Relaxed structures from a DFT study of an ordered monolayer of the carboxylic acid C7H5F9O2 (R-COOH → RCOO* + ½ H2, R = 1H,1H,2H,2H-perfluorohexyl) on bare Al(111)

They can include metastable forms, forms that only their symmetry keeps from distorting, and reference structures, such as a clean host or a free molecule. Many lattices were held, and may come from another functional. Learned potentials proposed many of the starting structures, and made any amorphous part.

A slab (16 Al, 7 C, 9 F, 4 H and 2 O atoms), relaxed in rev-vdW-DF2 with the first 8 atoms held:
38
Lattice="2.8203 4.8848 0 -2.8203 4.8848 0 0 0 36" pbc="T T F"
Al 0 1.628 1
Al -1.41 4.071 1
Al 1.41 4.071 1
Al 0 6.513 1
Al 0 3.257 3.303
Al -1.41 5.699 3.303
Al 1.41 5.699 3.303
Al 0 8.141 3.303
Al 1.414 2.449 5.65
Al -0.001 4.848 5.722
Al 1.4 7.333 5.651
Al -0.003 9.749 5.668
Al -0.006 1.658 7.919
Al -0.009 6.589 7.954
Al -1.436 4.124 8.309
Al 1.415 4.13 8.338
O -1.152 4.006 10.213
O 1.11 4.024 10.233
C -0.026 3.832 10.795
H 0.799 7.358 12.082
H 0.578 2.358 12.152
C -0.006 3.296 12.2
C -1.396 3.044 12.788
H 0.582 3.983 12.83
H -1.913 3.992 12.998
F 2.055 5.871 13.8
C -1.269 2.254 14.073
F -0.586 6.124 14.075
C 0.212 6.947 14.845
F -0.373 2.867 14.921
F -0.4 8.164 14.937
F 0.927 5.13 16.201
F -1.883 5.367 16.327
C 0.316 6.345 16.284
C -1.033 6.136 17.043
F 1.069 7.175 17.064
F 1.199 2.436 17.309
F -0.771 5.51 18.213

A slab (16 Al, 7 C, 9 F, 4 H and 2 O atoms), relaxed in rev-vdW-DF2 with the first 8 atoms held:
38
Lattice="-5.6405 0 0 0 -4.8848 0 0 0 36" pbc="T T F"
Al -2.82 -3.257 1
Al 0 -3.257 1
Al -4.23 -0.814 1
Al -1.41 -0.814 1
Al -4.23 -4.071 3.303
Al -1.41 -4.071 3.303
Al -2.82 -1.628 3.303
Al 0 -1.628 3.303
Al -5.634 -4.849 5.638
Al -2.824 -4.849 5.638
Al -4.229 -2.45 5.671
Al -1.411 -2.47 5.705
Al -4.226 -0.762 7.933
Al -1.408 -0.752 7.852
Al -5.619 -3.225 8.189
Al -2.83 -3.224 8.214
O -2.529 -3.128 10.115
O -0.265 -3.119 10.096
C -1.391 -3.003 10.691
H -5.075 -1.719 12.098
C -1.407 -2.648 12.153
H -2.046 -1.751 12.245
H -1.936 -3.448 12.7
C -0.018 -2.397 12.743
H -5.094 -3.336 12.835
F -0.734 -0.503 13.985
C -0.156 -1.763 14.111
F -3.702 -0.672 14.143
F -3.788 -2.768 14.873
F -0.996 -2.512 14.903
C -4.452 -1.571 14.871
F -5.154 -4.722 16.343
C -4.554 -1.062 16.347
F -2.337 -0.129 16.436
F -5.317 -1.928 17.075
C -3.199 -0.919 17.112
F -2.635 -2.129 17.312
F -3.447 -0.354 18.316

A slab (16 Al, 7 C, 9 F, 4 H and 2 O atoms), relaxed in rev-vdW-DF2 with the first 8 atoms held:
38
Lattice="2.8203 4.8848 0 -2.8203 4.8848 0 0 0 36" pbc="T T F"
Al 0 1.628 1
Al -1.41 4.071 1
Al 1.41 4.071 1
Al 0 6.513 1
Al 0 3.257 3.303
Al -1.41 5.699 3.303
Al 1.41 5.699 3.303
Al 0 8.141 3.303
Al 1.405 2.433 5.648
Al -1.379 2.457 5.721
Al -2.806 4.895 5.672
Al -0.009 4.887 5.652
Al 1.369 4.052 7.929
Al -0.078 6.469 7.948
Al -1.472 4.053 8.285
Al -0.041 1.594 8.358
O -1.345 3.813 10.181
O -0.175 1.879 10.266
C -0.727 2.892 10.82
C -0.615 3.056 12.313
H 0.284 8.966 12.312
H 0.078 3.904 12.473
H -0.161 2.161 12.756
C 0.845 8.266 12.953
H 0.247 7.349 13.08
F -1.199 5.285 14.134
C -1.781 4.036 14.304
F 1.742 5.083 14.355
F -0.919 3.294 15.08
C -0.284 9.12 15.099
F -0.91 7.908 15.176
F 0.424 1.157 16.475
C 2.663 4.811 16.545
F 0.448 5.745 16.652
F -2.187 3.982 17.288
C 1.326 4.978 17.336
F 0.764 3.779 17.592
F 1.602 5.586 18.513

A slab (20 Al, 7 C, 9 F, 4 H and 2 O atoms), relaxed in rev-vdW-DF2 with the first 10 atoms held:
42
Lattice="-7.0507 2.4424 0 0 -4.8848 0 0 0 36" pbc="T T F"
Al -2.82 -3.257 1
Al 0 -3.257 1
Al -4.23 -0.814 1
Al -1.41 -0.814 1
Al -5.64 1.628 1
Al -1.41 -4.071 3.303
Al -5.64 -1.628 3.303
Al -2.82 -1.628 3.303
Al 0 -1.628 3.303
Al -4.23 0.814 3.303
Al -1.406 -2.454 5.628
Al -4.268 -2.43 5.631
Al -2.845 -0.024 5.613
Al -7.037 2.416 5.638
Al -5.61 0.012 5.71
Al -2.866 -3.271 7.906
Al -0.041 -3.315 7.962
Al -1.452 -0.858 7.975
Al -4.253 -0.855 8.286
Al -5.71 1.596 8.272
O -4.299 -0.546 10.189
O -5.512 1.364 10.17
C -4.796 0.486 10.763
H -3.455 -3.605 12.144
C -4.411 0.726 12.2
H -5.825 -2.519 12.395
F -0.185 -2.33 12.463
H -4.175 -0.235 12.678
C -5.412 1.553 13.011
C -6.552 0.696 13.516
F -1.045 0.046 13.61
H -4.92 -2.889 13.888
F -2.464 -2.264 13.946
F -6.059 -0.342 14.292
C -0.525 -0.957 14.388
C -1.721 -1.757 14.982
F -3.266 0.081 15.213
F -6.888 2.039 15.437
F -1.249 -2.783 15.744
C -2.716 -0.956 15.886
F -3.714 -1.795 16.257
F -2.109 -0.491 16.995

A slab (20 Al, 7 C, 9 F, 4 H and 2 O atoms), relaxed in rev-vdW-DF2 with the first 10 atoms held:
42
Lattice="-7.0507 2.4424 0 0 -4.8848 0 0 0 36" pbc="T T F"
Al -2.82 -3.257 1
Al 0 -3.257 1
Al -4.23 -0.814 1
Al -1.41 -0.814 1
Al -5.64 1.628 1
Al -1.41 -4.071 3.303
Al -5.64 -1.628 3.303
Al -2.82 -1.628 3.303
Al 0 -1.628 3.303
Al -4.23 0.814 3.303
Al -4.247 -2.435 5.621
Al -1.405 -2.432 5.633
Al -5.623 -0.023 5.653
Al -2.829 -0.044 5.669
Al -0.037 -0.021 5.651
Al -2.845 -3.236 7.892
Al -0.019 -3.257 8.005
Al -5.673 1.641 7.989
Al -4.271 -0.799 8.286
Al -1.418 -0.819 8.314
O -1.732 -0.862 10.213
O -3.994 -0.748 10.182
C -2.871 -0.816 10.793
H -1.362 -2.36 12.281
C -2.918 -0.812 12.298
H -3.915 -1.158 12.597
F -0.003 -0.146 12.551
H -2.868 0.247 12.613
C -1.817 -1.641 12.983
C -0.704 -0.785 13.551
F -6.223 -0.148 13.632
H -2.248 -2.208 13.822
F -4.772 -2.773 14.016
F -1.239 0.205 14.363
C -6.745 0.846 14.421
C -5.55 1.628 15.038
F -4.033 -0.225 15.315
F -0.395 -2.165 15.453
F -6.024 -2.216 15.778
C -4.588 0.821 15.971
F -3.59 -3.233 16.36
F -5.225 0.369 17.068

A slab (20 Al, 7 C, 9 F, 4 H and 2 O atoms), relaxed in rev-vdW-DF2 with the first 10 atoms held:
42
Lattice="-7.0507 2.4424 0 0 -4.8848 0 0 0 36" pbc="T T F"
Al -2.82 -3.257 1
Al 0 -3.257 1
Al -4.23 -0.814 1
Al -1.41 -0.814 1
Al -5.64 1.628 1
Al -1.41 -4.071 3.303
Al -5.64 -1.628 3.303
Al -2.82 -1.628 3.303
Al 0 -1.628 3.303
Al -4.23 0.814 3.303
Al -4.252 -2.431 5.634
Al -1.411 -2.427 5.628
Al -0.035 -0.015 5.649
Al -5.623 -0.019 5.655
Al -2.837 -0.041 5.668
Al -2.849 -3.23 7.895
Al -0.001 -3.238 7.995
Al -5.657 1.641 8.008
Al -1.425 -0.781 8.225
Al -4.277 -0.794 8.426
O -1.642 -0.839 10.125
O -3.892 -0.915 10.313
C -2.713 -1.035 10.799
H -0.697 -2.514 11.81
C -2.56 -1.473 12.234
H -3.23 -2.337 12.39
H -0.482 -0.898 12.499
C -1.1 -1.805 12.552
H -2.943 -0.672 12.889
F -6.095 -1.306 13.37
C -0.927 -2.42 13.921
F -1.642 -3.608 14.012
F -5.728 0.8 13.956
C -6.484 -0.31 14.237
F -1.408 -1.588 14.906
F -4.238 -2.105 15.146
C -6.156 -0.755 15.697
F -3.864 -0.038 15.792
F -6.909 -1.852 16
C -4.658 -1.117 15.968
F -6.472 0.254 16.559
F -4.54 -1.54 17.245

A slab (24 Al, 7 C, 9 F, 4 H and 2 O atoms), relaxed in rev-vdW-DF2 with the first 12 atoms held:
46
Lattice="-1.4101 7.3272 0 -5.6405 0 0 0 0 36" pbc="T T F"
Al -5.641 1.628 1
Al -2.82 1.628 1
Al -4.23 4.071 1
Al -1.41 4.071 1
Al -5.641 6.513 1
Al -2.82 6.513 1
Al -4.23 0.814 3.303
Al -1.41 0.814 3.303
Al -5.641 3.257 3.303
Al -2.82 3.257 3.303
Al -4.23 5.699 3.303
Al -1.41 5.699 3.303
Al -0.005 0.014 5.648
Al -4.23 2.423 5.614
Al -5.658 4.875 5.628
Al -2.802 4.859 5.634
Al -4.228 7.31 5.648
Al -1.376 2.455 5.689
Al -4.253 4.035 7.936
Al -2.859 1.575 7.961
Al -5.666 6.485 8.005
Al -2.847 6.472 8.009
Al -5.643 1.572 8.315
Al -1.439 4.052 8.284
O -5.818 1.832 10.209
O -1.336 3.778 10.179
C -0.79 2.794 10.788
F -4.678 4.948 11.905
C -0.958 2.712 12.283
H -1.945 2.239 12.437
H -1.604 4.78 12.461
H -5.848 2.024 12.696
C -0.971 4.061 13.003
C -5.224 4.652 13.139
F -3.233 6.937 13.098
F -5.978 6.89 13.373
F -4.365 3.742 13.737
H -1.383 3.936 14.014
C -5.202 5.951 14.006
C -3.81 6.589 14.287
F -3.195 1.507 14.679
F -3.01 5.68 14.921
C -2.41 0.535 15.196
F -5.772 5.664 15.221
F -1.141 1.01 15.274
F -2.837 0.245 16.441

A slab (24 Al, 7 C, 9 F, 4 H and 2 O atoms), relaxed in rev-vdW-DF2 with the first 12 atoms held:
46
Lattice="-8.4608 0 0 0 -4.8848 0 0 0 36" pbc="T T F"
Al -5.641 -3.257 1
Al -2.82 -3.257 1
Al 0 -3.257 1
Al -7.051 -0.814 1
Al -4.23 -0.814 1
Al -1.41 -0.814 1
Al -7.051 -4.071 3.303
Al -4.23 -4.071 3.303
Al -1.41 -4.071 3.303
Al -5.641 -1.628 3.303
Al -2.82 -1.628 3.303
Al 0 -1.628 3.303
Al -8.455 -4.866 5.672
Al -5.627 -4.883 5.66
Al -2.853 -4.84 5.721
Al -7.056 -2.423 5.678
Al -4.197 -2.402 5.668
Al -1.424 -2.446 5.666
Al -5.64 -3.219 7.967
Al -1.406 -0.831 7.971
Al -8.445 -3.257 8.066
Al -7.066 -0.798 8.063
Al -2.812 -3.235 8.304
Al -4.251 -0.792 8.265
O -2.903 -3.529 10.209
O -4.093 -0.569 10.163
C -3.443 -4.54 10.779
F -5.947 -3.958 12.155
C -3.205 -4.722 12.254
H -2.273 -0.428 12.314
H -4.663 -1.44 12.366
H -2.983 -3.748 12.715
C -4.311 -0.601 12.984
F -7.066 -1.448 13.093
F -0.024 -3.996 13.179
C -5.486 -4.584 13.298
H -3.94 -1.005 13.937
C -6.676 -0.458 13.957
F -5.091 -3.58 14.17
C -7.946 -4.517 14.323
F -1.085 -1.443 14.275
C -0.631 -0.42 15.041
F -6.206 -1.03 15.112
F -1.665 -4.45 15.249
F -7.598 -3.5 15.164
F -0.234 -0.907 16.231

A slab (24 Al, 7 C, 9 F, 4 H and 2 O atoms), relaxed in rev-vdW-DF2 with the first 12 atoms held:
46
Lattice="-1.4101 7.3272 0 -5.6405 0 0 0 0 36" pbc="T T F"
Al -5.641 1.628 1
Al -2.82 1.628 1
Al -4.23 4.071 1
Al -1.41 4.071 1
Al -5.641 6.513 1
Al -2.82 6.513 1
Al -4.23 0.814 3.303
Al -1.41 0.814 3.303
Al -5.641 3.257 3.303
Al -2.82 3.257 3.303
Al -4.23 5.699 3.303
Al -1.41 5.699 3.303
Al -2.816 0.008 5.648
Al -4.22 2.419 5.634
Al -5.659 4.862 5.642
Al -2.803 4.865 5.644
Al -1.439 2.454 5.682
Al -7.045 7.311 5.659
Al -5.618 1.587 7.971
Al -4.23 4.026 7.956
Al -5.644 6.474 8.029
Al -2.815 6.482 8.015
Al -2.826 1.568 8.355
Al -1.407 4.056 8.354
O -2.636 1.806 10.246
O -1.507 3.77 10.251
C -2.022 2.758 10.841
F -3.837 4.737 12.231
C -1.823 2.617 12.327
H -0.857 2.089 12.445
H -1.176 4.682 12.528
H -2.593 1.944 12.722
C -1.75 3.936 13.098
F -4.905 7.066 13.333
C -3.126 4.492 13.393
F -2.279 6.706 13.547
F -3.871 3.573 14.118
H -1.244 3.781 14.062
C -3.08 5.815 14.217
C -4.439 6.524 14.498
F -5.35 5.613 14.952
F -1.988 1.225 15.281
F -2.497 5.534 15.428
C -2.974 0.339 15.567
F -4.159 0.993 15.561
F -4.176 7.169 16.802
